DFT results

cubic diamond (C), (001) plane strained biaxially by +1% by CHGNet 0.3.0 (machine-learned potential) => energy relative to the unstrained structure 2.399 meV per atom, mean in-plane stress σ∥ (positive = tensile) 6.385 GPa
Sn3Ge4C (space group P3m1), -0.75% biaxial strain in the (10-10) plane by DFT-LDA => energy relative to the unstrained structure 1.292 meV per atom, mean in-plane stress σ∥ (positive = tensile) -1.199 GPa
TaP (space group I41md, no. 109), -1.5% strain applied along the [100] axis by r2SCAN meta-GGA => energy relative to the unstrained structure 3.055 meV per atom, uniaxial normal stress (compression negative) -4.325 GPa
Sn2HfGeN4 (space group Cm, no. 8), +2.25% strain applied along the [100] axis by PET-OMat-S (machine-learned potential) => energy relative to the unstrained structure 3.303 meV per atom, uniaxial normal stress (compression negative) 2.929 GPa
Ru3PtRh2 (space group P3m1), -1% biaxial strain in the (0001) plane by GGA-PBEsol (remark: doubtful: it includes the strain energy of another functional's geometry) => energy relative to the unstrained structure 10.99 meV per atom
Fe4PtNi3 (space group P4/mmm, no. 123), [001]–[110] shear strain: +2.25% by EAM (force field) => energy relative to the unstrained structure 1.753 meV per atom, shear stress τ 2.171 GPa
B1 InN, +0.75% strain applied along the [001] axis by GFN1-xTB (tight binding) => energy relative to the unstrained structure 0.762 meV per atom, uniaxial normal stress (compression negative) 2.062 GPa
tetragonal ZrO2, (110) biaxial strain, ε∥ = +3%, ε⊥ = 0 by GGA-PBE => energy relative to the unstrained structure 21.69 meV per atom, mean in-plane stress σ∥ (positive = tensile) 9.641 GPa
GeSi2O6 (space group C2, no. 5), (001) plane strained biaxially by +2% by GGA-PBE => energy relative to the unstrained structure 2.081 meV per atom, mean in-plane stress σ∥ (positive = tensile) 1.441 GPa
TiCo6Ge6 (space group P6/mmm, no. 191), (11-20) plane strained biaxially by -1% by MACE-MPA-0 (machine-learned potential) => energy relative to the unstrained structure 3.038 meV per atom, mean in-plane stress σ∥ (positive = tensile) -3.780 GPa
2H-Ge, +2.4% [11-20] uniaxial strain, lateral dimensions fixed by GFN1-xTB (tight binding) => energy relative to the unstrained structure 4.669 meV per atom, uniaxial normal stress (compression negative) 2.578 GPa
Ti2Si3C5 (space group P3m1, no. 156), +2.4% [1-100] uniaxial strain, lateral dimensions fixed by GGA-PBE => energy relative to the unstrained structure 7.014 meV per atom, uniaxial normal stress (compression negative) 8.242 GPa
Na2Si2O5 (space group P4/mmm, no. 123), (100) biaxial strain, ε∥ = +1%, ε⊥ = 0 by GGA-PBE => energy relative to the unstrained structure 1.173 meV per atom, mean in-plane stress σ∥ (positive = tensile) 2.233 GPa
InGaS3 (space group R3c, no. 161), (0001) plane strained biaxially by +1.5% by GGA-PBEsol => energy relative to the unstrained structure 4.733 meV per atom, mean in-plane stress σ∥ (positive = tensile) 2.494 GPa
ordered GaSe0.75S0.25 (space group P3m1, no. 156), (0001) plane strained biaxially by +1% by SevenNet-0+D3(BJ) (machine-learned potential) => energy relative to the unstrained structure 1.405 meV per atom, mean in-plane stress σ∥ (positive = tensile) 0.923 GPa
CaCdZnSb2 (space group P3m1), -2% biaxial strain in the (0001) plane by GGA-PBEsol => energy relative to the unstrained structure 7.300 meV per atom, mean in-plane stress σ∥ (positive = tensile) -2.148 GPa